At the PBEsol ΔSCF on HSE06 geometries level, a Si atom (bonded to 4 N at 1.66 to 1.74 Å; 3.1 Å from the defect's centre; 6.8 Å into the amorphous Si3N4 from the other interface) at an N vacancy (charge -3; 4.6 Å into the amorphous Si3N4 from the interface) in a stack of SiO2 on Si3N4 (remark: atoms' shifts narrowly missed their lab check; one small model of the interface; atoms move off their sites; the frozen core made Si's shifts 12% too large in test molecules) shows a core-level shift (CLS) of Si 2p from its mean binding energy inside the pristine (defect-free) amorphous Si3N4 of -2.31 eV, an initial-state component of the Si 2p binding-energy shift, referenced to the average peak position inside the pristine a-Si3N4 of -2.29 eV and a Si 2p final-state shift, referenced to the mean peak position in the interior of the pristine amorphous Si3N4 of -0.02 eV.
At the HSE06 ΔSCF on HSE06+D3(BJ) geometries level, a Si atom (bonded to 3 O at 1.61 to 1.63 Å and 1 Si at 2.42 Å; 1.4 Å from the defect's centre; 3.5 Å into the amorphous SiO2 from the interface) at an O vacancy (charge 0; 2.7 Å into the amorphous SiO2 from the interface) in a stack of monolayer MoS2 capped with amorphous SiO2 (remark: atoms' shifts narrowly missed their lab check; one small model of the interface; the frozen core made Si's shifts 12% too large in test molecules) shows a core-level shift (CLS) of Si 2p from its mean binding energy inside the pristine (defect-free) amorphous SiO2 of -0.61 eV.
At the HSE06 ΔSCF level, a Si atom (bonded to 2 N at 1.74 to 1.76 Å and 2 Si at 2.29 to 2.43 Å; 1.0 Å from the defect's centre; 2.6 Å into the amorphous Si2N2O from the interface) at an N vacancy (charge -1; 3.2 Å into the amorphous Si2N2O from the interface) in a stack of (001)Si/Si2N2O structure (remark: atoms' shifts narrowly missed their lab check; one small model of the interface; the frozen core made Si's shifts 12% too large in test molecules) shows a Si 2p core-level shift (CLS) referenced to the same atom in the defect-free cell of -1.37 eV.
At the r²SCAN ΔSCF level, a S–O defect pair (S_C–O_C) in 4H-SiC (4H polytype, charge +2, on the C site with 4 Si at 1.89 Å, atom: Si with 2 C at 1.87 to 1.88 Å, 1 O at 1.95 Å, 1 Si at 2.41 Å and 1 S at 2.46 Å, 2.0 Å from the defect) (remark: such values missed their lab check; the frozen core may make Si's shifts 10 to 20% too large) shows a Si 2p binding energy shift with respect to the corresponding site in the pristine bulk of 1.23 eV, a Si 2p BE shift referenced to the mean over Si sites in the pristine host of 1.25 eV, an initial-state Si 2p binding-energy shift with respect to the corresponding site in the pristine crystal of 1.47 eV and a final-state relaxation contribution to the Si 2p BE shift from the perfect-lattice value at the same site of -0.24 eV.
At the HSE06 ΔSCF level, a Si atom (bonded to 2 O at 1.62 Å and 2 Si at 2.32 to 2.35 Å; bonded to the added O; 1.0 Å into the Si from the interface) at interstitial O (charge 0; 0.3 Å into the Si from the interface) in a stack of (110)Si/SiO2 structure (remark: atoms' shifts narrowly missed their lab check; one small model of the interface; the frozen core made Si's shifts 12% too large in test molecules) shows a Si 2p core-level shift (CLS) referenced to the same atom in the defect-free cell of 0.53 eV.
At the HSE06 ΔSCF level, a Si atom (bonded to 2 O at 1.61 to 1.76 Å and 2 Si at 2.33 to 2.35 Å; 2.4 Å from the defect's centre; 0.5 Å into the Si from the interface) at an O vacancy with added H (charge +3; 0.5 Å into the amorphous HfO2 from the interface) in a stack of (001)Si/HfO2 structure (remark: atoms' shifts narrowly missed their lab check; one small model of the interface; includes a wider rearrangement of the stack; atoms move off their sites; the passivant doesn't stay bonded at the defect; the frozen core made Si's shifts 12% too large in test molecules) shows a Si 2p core-level shift (CLS) referenced to the same atom in the defect-free cell of 0.26 eV.
At the PBEsol ΔSCF on HSE06 geometries level, a Si atom (bonded to 3 O at 1.61 to 1.63 Å and 1 Si at 2.38 Å; 1.3 Å from the defect's centre; 2.3 Å into the amorphous SiO2 from the SiO2/HfO2 interface nearest the channel's upper face) at an O vacancy (charge 0; 2.1 Å into the amorphous SiO2 from the SiO2/HfO2 interface nearest the channel's upper face) in a stack of HfO2/SiO2 bilayer on (001) silicon (remark: atoms' shifts narrowly missed their lab check; one small model of the interface; the frozen core made Si's shifts 12% too large in test molecules; includes this model's interface dipole) shows a ΔE_B(Si 2p) referenced to the mean E_B inside the Si without the defect of 2.76 eV, an initial-state term of the Si 2p XPS chemical shift, measured from the mean peak position within the Si layer of the defect-free model of 1.11 eV and a Si 2p BE shift due to core-hole screening, relative to the mean line inside the Si in the absence of the defect of 1.65 eV.
According to HSE06 ΔSCF on r²SCAN geometries, a vacancy–Si defect pair (V_Sb–Si_Sb) in GaSb (charge 0, atom: Si with 4 Ga at 2.39 to 2.45 Å, part of the defect) (remark: such values missed their lab check; one k-point can split like atoms by about 0.3 eV; the frozen core may make Si's shifts 10 to 20% too large) has a Si 2p core-level shift with respect to Si_Sb in the -1 charge state of 0.30 eV.
According to r²SCAN ΔSCF on HSE06 geometries, a Si atom (bonded to 4 C at 1.87 to 1.94 Å; 3.0 Å from the defect's centre; 3.4 Å into the 4H-SiC from the interface at the Si face (0001) of 4H-SiC) at interstitial H (charge +1; 4.6 Å into the 4H-SiC from the interface at the Si face (0001) of 4H-SiC) in a stack of heterostructure of Al2O3 on 4H-SiC with (0001) substrate orientation (remark: atoms' shifts narrowly missed their lab check; one small model of the interface; the frozen core made Si's shifts 12% too large in test molecules) has a Si 2p CLS vs. the mean BE inside defect-free 4H-SiC of 0.90 eV.
According to PBEsol ΔSCF on HSE06 geometries, a Si atom (bonded to 1 O at 1.68 Å, 2 Si at 2.34 to 2.46 Å and 1 Ge at 2.44 Å; 1.4 Å from the defect's centre; 0.9 Å into the amorphous SiO2 from the interface) at an O vacancy (charge 0; 1.8 Å into the amorphous SiO2 from the interface) in a stack of SiO2 on (001)-oriented Si0.75Ge0.25 strained to match the silicon lattice (remark: atoms' shifts narrowly missed their lab check; one small model of the interface; the alloy is an ordered stand-in; the frozen core made Si's shifts 12% too large in test molecules) has a Si 2p core-level shift (CLS) referenced to the same atom in the defect-free cell of -0.59 eV, a Si 2p core-level shift in the initial-state approximation, with respect to the same atom in the absence of the defect of -0.27 eV and a ΔE_B^final(Si 2p), screening term only, vs. the same atom without the defect of -0.32 eV.
According to r²SCAN ΔSCF on HSE06 geometries, a Si atom (bonded to 2 Si at 2.40 to 2.44 Å and 1 Ge at 2.46 Å; 0.0 Å from the defect's centre; 0.2 Å into the Si0.5Ge0.5 from the Si0.5Ge0.5/SiO2 interface at the channel's upper face) at a Si dangling bond (backed by two Si and one Ge) (charge -1; 0.2 Å into the Si0.5Ge0.5 from the Si0.5Ge0.5/SiO2 interface at the channel's upper face) in a stack of HfO2/SiO2 on (001) Si0.5Ge0.5 coherently strained to silicon (remark: atoms' shifts narrowly missed their lab check; one small model of the interface; the alloy is an ordered stand-in; the frozen core made Si's shifts 12% too large in test molecules) has a Si 2p core-level shift (CLS) referenced to the same atom in the defect-free cell of -1.35 eV.
According to PBEsol ΔSCF on HSE06 geometries, a Si atom (bonded to 2 Si at 2.34 to 2.42 Å and 1 Ge at 2.42 Å; 2.0 Å from the defect's centre; 6.4 Å into the Si0.5Ge0.5 from the interface) at a Si vacancy (charge -2; 7.7 Å into the Si0.5Ge0.5 from the interface) in a stack of Si0.5Ge0.5 grown pseudomorphically on Si(001) (remark: atoms' shifts narrowly missed their lab check; one small model of the interface; not converged with the cell's size; the frozen core made Si's shifts 12% too large in test molecules) has a ΔE_B(Si 2p) with respect to the mean E_B inside the Si0.5Ge0.5 without the defect of -0.82 eV, an initial-state Si 2p CLS vs. the mean line of the defect-free Si0.5Ge0.5 interior of -0.45 eV and a final-state contribution to the Si 2p binding-energy shift relative to the mean line inside defect-free Si0.5Ge0.5 of -0.37 eV.